{"formula": "InGaZnO₄ quenched into the amorphous state at 3 K ps⁻¹", "case": "O atom (bonded to 2 Ga and 1 Zn; 3.71 Å from the defect) at interstitial H (charge -1; as H on metal; nearest metals Zn at 1.6 Å, Zn at 1.8 Å, Ga at 2.8 Å, Ga at 3.0 Å and In at 3.1 Å)", "xc": "HSE06 on r²SCAN geometries", "remark": "such values missed their lab check; a learned potential made the glass; usually not the lowest form at this charge", "¹⁷O C_Q [MHz]": 4.93}
{"formula": "reaction (Cp)* → cyclo[CCHCHCHCH]* + H* on Si-terminated TiSi(210) (axes b < c < a)", "xc": "RPBE//rev-vdW-DF2", "remark": "not checked against measurements", "reaction energy relative to isolated adsorbed species, without coadsorbate interactions [eV]": 0.29}
{"formula": "a-In-Zn-O (cation ratio In:Zn = 1:1)", "case": "O atom (neighbours Zn at 1.93 Å (which has 4 O), Zn at 1.99 Å (4 O), In at 2.10 Å (6 O), In at 2.24 Å (6 O)), sample 4, generated by quenching, no defect introduced", "xc": "DFT (r2SCAN)", "remark": "not checked against measurements; a learned potential made the glass", "O 1s binding energy shift without final-state effects, relative to the O average in the defect-free film [eV]": 0.40}
{"formula": "diamond (C)", "case": "Fe interstitial defect, N_defect = 1e20 cm^-3, charge state -2, free-carrier scattering omitted", "xc": "r²SCAN + T-matrix and Boltzmann transport", "remark": "this method missed its lab check on dopants that give free carriers", "κ_lat at 300 K with defect-induced IFC changes alone (defect mass set to zero) [W m⁻¹ K⁻¹]": 591}
{"formula": "4H polytype of SiC (P6₃mc) with antimony substituted for 2.08% of its carbon atoms (1.0×10²¹ dopants per cm³)", "case": "periodic array of neutral dopants, site beside 4 Si (hexagonal), at the undoped r2SCAN lattice, site symmetry 3m", "xc": "DFT (r2SCAN)", "remark": "not checked against measurements; another form is close in energy, and other methods may prefer it", "(c − c₀)/c₀ expected on cell optimisation [%]": 0.790, "lattice strain ε⊥c for an unconstrained cell [%]": 0.762, "lattice strain Δa/a0 normalised by the number of dopant atoms per unit volume [Å3]": 7.65, "calculated lattice-strain contribution to the doping-induced band gap change [eV]": 0.000}
{"formula": "bare monoclinic HfO2(-111)", "case": "ligand transfer O* + CF4 → O-CF3* + F*, which hands F to a top Hf atom (originally bonded to 6 O), 1.31 nm² cell", "xc": "rev-vdW-DF2//r²SCAN+rVV10", "remark": "not checked against measurements", "initial-state adsorption energy E_ads (negative values indicate binding) [eV]": -0.25, "product energy with respect to the separated reactants [eV]": -1.89}
{"formula": "bare Ru(0001)", "case": "Nb atom (bonded to 5 Cl, and to 3 Ru of the surface) of intact adsorbed NbCl5, coverage 0.99 per nm²", "xc": "PBEsol ΔSCF on r²SCAN+rVV10 geometries", "remark": "not checked against measurements; less sure for a transition metal in a compound", "ΔEB(Nb 3d5/2) relative to Nb bound to 5 Cl in NbCl₅(g), with the adsorbate-free work function φ added to the Fermi-referenced EB [eV]": -4.84}
{"formula": "reaction Rh(C2H4)2(Cp)* → Rh(C2H4)(Cp)* + C2H4* on Rh(111) precovered with 1.9 (Cp) per nm²", "case": "surface cell area 1.57 nm²", "xc": "harmonic transition-state theory on r²SCAN+rVV10//rev-vdW-DF2", "remark": "the same calculation in rev-vdW-DF2 missed its lab check on clean surfaces' barriers; any barrier to entering the layer is left out; only an estimate, as no saddle converged; the slab's lower magnetic state isn't used; may be too fast, as any rise to the separated fragments isn't counted", "log10 of the probability of reaction per impinging gas molecule at 300 °C, provided the layer does not block it": -1.3}
{"formula": "HCHO/NiSi₂(111) (Si-terminated)", "xc": "detailed balance with unit sticking on optB88-vdW//rev-vdW-DF2", "remark": "the same calculation in rev-vdW-DF2 missed its lab check on binding energies", "log10(k_des/s⁻¹) at 200 °C": 1.8, "log10(k_des/s⁻¹) at 300 °C": 4.5, "log10(k_des/s⁻¹) at 400 °C": 6.3}
{"formula": "polar tetragonal (P4mm) BaTiO₃(001) slab between the (001) faces of two short-circuited platinum electrodes", "case": "17 cation planes thick, ending in BaO, at -1% biaxial strain, fcc Pt strained to fit the film, abrupt single-domain model, planes counted from the interface that the polarization points away from", "xc": "r²SCAN+rVV10", "remark": "not checked against measurements", "mean QTAIM charge of the cations in cation plane 1 [e]": 1.51, "mean QTAIM charge of the cations in cation plane 2 [e]": 2.26, "mean QTAIM charge of the cations in cation plane 3 [e]": 1.56, "mean QTAIM charge of the cations in cation plane 4 [e]": 2.28, "mean QTAIM charge of the cations in cation plane 5 [e]": 1.56, "mean QTAIM charge of the cations in cation plane 6 [e]": 2.28}
{"formula": "clean Cu(111) surface", "case": "reaction Hf(NMe2)4 → C8H23HfN4* + H* (by C-H scission; Hf(NMe2)4 = tetrakis(dimethylamido)hafnium) at a full inhibitor layer of HCOOH (bound by HCOOH → CHO2* + ½ H2; 6.7 per nm²), 1.48 nm² supercell", "xc": "rev-vdW-DF2//r²SCAN+rVV10", "remark": "not checked against measurements; an unconfirmed saddle; the inhibitors move aside, over an unknown barrier", "ETS relative to the separated reactants [eV]": -0.25, "activation energy from the adsorbed state [eV]": 0.57}
{"formula": "EtI adsorbed on amorphous SiO2 with 4.1 F per nm²", "case": "adsorbed as the whole molecule, 0.69 per square nanometre", "xc": "r²SCAN+rVV10", "remark": "one small patch, and a learned potential made the glass; the surface is metastable, as it has a lower form", "E_def,surf [eV]": 0.01, "E_def(adsorbate) [eV]": 0.00, "adsorbate-slab interaction energy, excluding deformation energies [eV]": -0.48, "nonlocal dispersion component of E_ads [eV]": -0.33}